Computed values

Q: What does PBE+D3(BJ) give for Hg2Sb2Te5 (P-3m1, #164) ((0001) in-plane biaxial strain of +1%)?
A: The out-of-plane strain normal to (0001) is -1.392 %.

Task: estimate the GLLB-SC result for ordered Hf0.5Zr0.5O2 (Pmmn, #59) ((001) in-plane biaxial strain of +1.6%).
Answer: computed E_g 6.9 eV

Task: estimate the PBE+D3 result for ordered Cd0.75Hg0.25S0.75Se0.25 (Pm, #6) (under uniaxial strain of +3% in the [001] direction).
Answer: harmonic average of the effective mass of holes over crystal directions 0.202 m_e, strain energy per atom 2.916 meV atom⁻¹ and axial stress under uniaxial loading (tensile positive) 1.220 GPa

Task: estimate the DFT (r2SCAN) result for Ge13Si (R3m) (+3% biaxial strain in the (10-10) plane).
Answer: cell volume per atom 24 Å3/atom